First-principles data

RhBi2 in Pnnm was studied in r²SCAN+rVV10, where its reflectance (450 nm) equals 59 %, its reflectance (550 nm) equals 55 %, its reflectance (633 nm) equals 51 % and its reflectance (650 nm) equals 51 %.

Within DFT-r2SCAN, Sn2IrSc6 in P-62m is found to have a reflectance (450 nm) of 39 %, a reflectance (550 nm) of 41 %, a reflectance (633 nm) of 39 % and a reflectance (650 nm) of 40 %.

GaZn6 in R-3 was studied in DFT-r2SCAN, where its reflectance (450 nm) equals 85 %, its reflectance (550 nm) equals 82 %, its reflectance (633 nm) equals 79 % and its reflectance (650 nm) equals 79 %.

Within DFT-r2SCAN, GaCu3Sc2 in Fmmm is found to have a reflectance (450 nm) of 45 %, a reflectance (550 nm) of 51 %, a reflectance (633 nm) of 64 % and a reflectance (650 nm) of 65 %.

AuPdCa4 in P4/mmm was studied in DFT-r2SCAN, where its reflectance (450 nm) equals 66 %, its reflectance (550 nm) equals 78 %, its reflectance (633 nm) equals 72 % and its reflectance (650 nm) equals 71 %.

PdRhGe2 in P2_1/m was studied in DFT-r2SCAN, where its reflectance (450 nm) equals 49 %, its reflectance (550 nm) equals 51 %, its reflectance (633 nm) equals 50 % and its reflectance (650 nm) equals 50 %.

YbNiGa4 in Cmcm was studied in DFT-r2SCAN, where its reflectance (450 nm) equals 62 %, its reflectance (550 nm) equals 62 %, its reflectance (633 nm) equals 63 % and its reflectance (650 nm) equals 64 %.

Within DFT-r2SCAN, Pd4MgLa2Ge3 in P-4m2 is found to have a reflectance (450 nm) of 39 %, a reflectance (550 nm) of 49 %, a reflectance (633 nm) of 50 % and a reflectance (650 nm) of 50 %.

Al2PtHf in Cmcm was studied in DFT-r2SCAN, where its reflectance (450 nm) equals 53 %, its reflectance (550 nm) equals 54 %, its reflectance (633 nm) equals 56 % and its reflectance (650 nm) equals 56 %.

Within r²SCAN+rVV10, SnLaSb2 in P4/mmm is found to have a reflectance (450 nm) of 62 %, a reflectance (550 nm) of 62 %, a reflectance (633 nm) of 64 % and a reflectance (650 nm) of 65 %.

Ru5Hf2B2As in P4/mbm was studied in DFT-r2SCAN, where its reflectance (450 nm) equals 50 %, its reflectance (550 nm) equals 50 %, its reflectance (633 nm) equals 51 % and its reflectance (650 nm) equals 51 %.

AuPtNb in Cmcm was studied in DFT-r2SCAN, where its reflectance (450 nm) equals 53 %, its reflectance (550 nm) equals 60 %, its reflectance (633 nm) equals 63 % and its reflectance (650 nm) equals 63 %.

FeRhSi in P4/nmm was studied in DFT-r2SCAN, where its reflectance (450 nm) equals 56 %, its reflectance (550 nm) equals 53 %, its reflectance (633 nm) equals 54 % and its reflectance (650 nm) equals 55 %.

Within DFT-r2SCAN, Zn2Au6Cu in C2/m is found to have a reflectance (450 nm) of 50 %, a reflectance (550 nm) of 71 %, a reflectance (633 nm) of 87 % and a reflectance (650 nm) of 88 %.

Ga3CuY2 in Pmm2 was studied in DFT-r2SCAN, where its reflectance (450 nm) equals 42 %, its reflectance (550 nm) equals 45 %, its reflectance (633 nm) equals 55 % and its reflectance (650 nm) equals 56 %.

Within DFT-r2SCAN, Sr2Rh4PtB4 in Fmmm is found to have a reflectance (450 nm) of 40 %, a reflectance (550 nm) of 48 %, a reflectance (633 nm) of 57 % and a reflectance (650 nm) of 59 %.